Simulation summary

Sr15BeIn16O40 (P1, triclinic) / r2SCANh / theoretical band gap with spin-orbit coupling 2.00 eV / density 5.71 g/cm³ / energy above competing phases 79 meV/atom
SrTiGeO5 (P21/c) / r2SCAN+rVV10 / net magnetic moment 0.0 μB/atom
Mg3Pd4In2 (R-3m, rhombohedral) / r2SCAN+rVV10 / density 7.72 g/cm³ / energy above competing phases -3 meV/atom / cohesive energy 3.82 eV/atom / states at Fermi level 0.25 per eV per atom
Th2Si3 (10-10) surface (P6/mmm, hexagonal) / r2SCAN (remark: on the first side of (10−10), next to Si and Th) / barrier to splitting gaseous H2 in r2SCAN 0.17 eV / barrier to splitting adsorbed H2 in r2SCAN 0.32 eV / transition-state energy for splitting H2 in r2SCAN 0.17 eV / energy of H2's fragments side by side in r2SCAN -0.09 eV
YMn15Ni16 (Fm-3m, cubic) / r2SCAN / largest atomic moment 3.82 μB / magnetisation 2.05 T / size of the spin polarisation at Fermi level 42 % / lead of parallel spins over the best other order 21 meV per magnetic atom
double perovskite NaBa2IO6 / DD-RSH-CAM / theoretical band gap by DD-RSH-CAM 6.50 eV
FeSi3 (P21/m, monoclinic) / r2SCAN / bulk modulus 155 GPa
Cu8Ga7SbO16 (P1), (100) surface / r2SCAN / surface energy 0.7 J/m2